Simulation summary

According to RPBE//rev-vdW-DF2, CH2OH adsorbed on Ru(10-15) precovered with 1.2 dmbd per nm² (1.69 nm² cell, dmbd: 2,3-dimethylbutadiene) (remark: the same calculation in rev-vdW-DF2 missed its lab check on clean surfaces) has an E_f [CH4(g)/H2O(g)/H2(g) reference] of 1.19 eV.
At the r²SCAN with HSE06 band edges level, the point defect Mn_i in cubic SrTiO3 (dopant-favourable growth limit, μ_Mn − μ_Mn(elemental) = 0 eV) (remark: not converged with the cell's size; a lower state may be missing; not checked against measurements) shows a formation energy in the +5 charge state with the Fermi level at the valence band maximum of -5.94 eV.
According to rev-vdW-DF2, the band of the free O-H stretch of hydrogen-bonded OH2 bonded to La (one mode per cell) at the reacting site after the step La-O-H* + Hf(NMe2)4 → La-O-Hf(NMe2)3* + HNMe2 (earlier: LaCp3 binds at O-H and loses Cp as CpH, then H2O replaces the grafted group's Cp with OH, releasing CpH (twice)) on (101)-oriented alpha-cristobalite SiO2 with 4.9 Q3 Si-OH surface sites per nm² (lateral cell size 1.6 nm²) (remark: not checked against measurements; other bonds also changed, which the equation doesn't show; the product may have lower forms) has an infrared intensity per cell for polarization perpendicular to the surface of 21 km/mol.
At the PBE0-D4//rev-vdW-DF2 level, solid C7H20BNOSi (SMILES [BH3-][N+]1([Si](C)(C)C)CCOCC1) (molecular crystal, space group P21/c, Z = 4 in the primitive cell) (remark: the same calculation in rev-vdW-DF2 missed its lab check on differences between like compounds; melting and decomposition are ignored) shows a decimal logarithm of the saturated vapour pressure in Pa at 25 °C of 0.3, a decimal logarithm of the saturated vapour pressure in Pa at 75 °C of 2.6, a decimal logarithm of the saturated vapour pressure in Pa at 125 °C of 4.2, a decimal logarithm of the saturated vapour pressure in Pa at 175 °C of 5.5 and a temperature for a sublimation pressure of 1 Torr of 337 K.
At the r²SCAN+rVV10//rev-vdW-DF2 level, the formation of CH2C(O)CHC(CH2)O* and H* from adsorbed CH3C(O)CHC(CH2)O on (010)-oriented ScSi with Sc/Si surface termination (Miller indices for c < a < b) (remark: not checked against measurements) shows a reaction energy with each species adsorbed separately of -0.08 eV.
At the r²SCAN+rVV10 level, the reaction AsH2C(CH3)3(g) → AsHC(CH3)3* + H* (dissociative adsorption; AsHC(CH3)3 goes to the Ga atom and H to the As atom) at two top atoms that face each other across a trough (bare Ga and bare As) on bare GaAs(110) (1.35 nm² slab cell) shows a transition-state interatomic distance of the As–Ga bond made in the reaction of 2.47 Å, a transition-state interatomic distance of the H–As bond made in the reaction of 1.67 Å, a d(As–H) at the TS (bond cleaved) of 2.03 Å and a lower bound on the TS imaginary frequency of 205 cm⁻¹.
At the optB88-vdW on rev-vdW-DF2 geometries level, an ordered monolayer of the amine C6H7N (R-NH2 → RNH2*, R = phenyl) on bare m-ZrO2(-111) surface (surface density 2.25 molecules per nm², 1 in each cell) (remark: this kind of calculation missed its lab check; such changes were mostly too negative) shows a work function shift ΔΦ on coating (vacuum-level step, excluding band bending) of -1.14 eV.
According to rev-vdW-DF2, adsorbed MoOBr4 on Si-terminated Mo5Si3(110) has a molybdenum–oxygen bond length in the adsorbate of 2.04 Å.
At the DD-PBE0 on r²SCAN+rVV10 geometries level, Sr5Ti4O13:Ca (Ruddlesden-Popper structure, 1 Ca in place of Sr per 2 f.u.) (P1 space group, no applied stress) (remark: not checked against measurements) shows a computed energy band gap of 3.38 eV.
At the r²SCAN molecular dynamics level, the recoil ejection of HfCl4 from the surface of (001) face of monoclinic HfO2, reconstructed while bare and then modified by replacing O with 2 Cl at 5.7 per nm² (6.713 eV outward normal kick, whole HfCl4 moiety with shared ligands, anchored by 2 Hf-O and 3 Cl-Hf bonds, Hf 2.26 Å below the highest atom, 1.06 nm² cell, 0 K, 1 trajectory) (remark: may be off, as the trajectory didn't conserve energy well) shows a potential energy gained by the system at time 806.02 fs of 4.38 eV, a potential energy gained by the system at time 893.02 fs of 4.71 eV, a potential energy gained by the system at time 980.01 fs of 4.24 eV and a potential energy gained by the system at time 1064.01 fs of 4.64 eV.
According to r²SCAN ΔSCF on r²SCAN+rVV10 geometries, a C atom (bonded to 3 H and Al) of intact adsorbed AlMe on adsorbate-free Cu(111) (coverage 1.14 × 10¹⁴ cm⁻²) (remark: not checked against measurements; the hole is probably overscreened in this small cell) has a core-level C 1s binding-energy shift (relative to C bonded to 3 H and Al in gaseous AlMe, after adding the adsorbate-free surface's work function) of -0.84 eV and a final-state (screening) part of the C 1s shift (relative to C bonded to 3 H and Al in gaseous AlMe, after adding the adsorbate-free surface's work function) of -1.92 eV.
According to r²SCAN with semicore states, an O atom (bonded to 3 In and 1 Ga at 1.92 to 2.30 Å) in a-In-Ga-O (cation ratio In:Ga = 2:1) (pristine structure from quench run 7) (remark: such values missed their lab check; a learned potential made the glass) has an oxygen-17 quadrupolar coupling C_Q of 3.21 MHz.
At the r²SCAN+rVV10 + transition-state theory with a kT/h prefactor level, the silicon dangling-bond defect with one germanium, one oxygen and one silicon neighbor close to the interface of SiO2 on Si0.5Ge0.5(001) strained to the silicon lattice constant (0.7 Å into the Si0.5Ge0.5 from interface 2, total charge 0, reaction: Si-H + H′2 → Si-H′ + HH′) (remark: one path at one site in one model; the reactants have a lower arrangement; the same calculation in HSE06 missed its lab check) shows a log10 kf (kf in s⁻¹, ZPE-corrected) at 125 °C of -6.3 and a log10 kf (kf in s⁻¹, ZPE-corrected) at 400 °C of 1.8.
According to rev-vdW-DF2, the reaction Al(CH3CH(CH2)CH3)3Cl* + NiCl* → Al(CH3CH(CH2)CH3)2Cl* + Ni(CH3CH(CH2)CH3)Cl* on Al-terminated NiAl(100) has a length of the breaking Al-C bond in the transition state of 2.40 Å, a transition-state C–Ni distance for the bond being formed of 2.18 Å, a ν_imag of the transition state (magnitude, slab frozen) of 203 cm⁻¹, a q_ads(TS), net Bader charge of -2.42 e and a ZPE correction to Ea,fwd of 0.01 eV.
At the ωB97M-V/C-PCM//B3LYP-D4 level, the aqueous cleavage of the Si-Br bond of Si(SiH3)3-Br (a cluster model of silicon after a halogen's etch) by F⁻ (3 further explicit waters, etchant at 1 mol/L, associative path) (remark: this method missed its lab check; no saddle was found, so a constrained structure stands in for it) shows a G(TS2) − G(separated reactants) for the Si–Br bond-breaking step at 25 °C of -48.2 kJ/mol.
At the r²SCAN ΔSCF on r²SCAN+rVV10 geometries level, a surface Ge atom (bonded to 3 Ge, and to C of the adsorbate; level with the adsorbate-free surface's top heavy atom) beside the adsorbed product of the step Ge-H* + ZnEt2 → Ge-Et* + ZnHEt on H/Ge(100)-(2×1) (1 ML, one H per dimer atom) (coverage 0.78 × 10¹⁴ cm⁻²) (remark: a 3p hole stands in for the 3d one; the product may have lower forms) shows a Ge 3d5/2 core-level binding energy (CLBE, from the surface's pre-adsorption vacuum level, aligned to one measured peak) of 33.73 eV, a ΔBE(Ge 3d5/2) vs. the substrate peak of 0.07 eV, a Ge 3d5/2 core-level shift excluding final-state screening, relative to the same line of the substrate of -0.11 eV and a final-state contribution to the Ge 3d5/2 core-level shift relative to the substrate peak of 0.18 eV.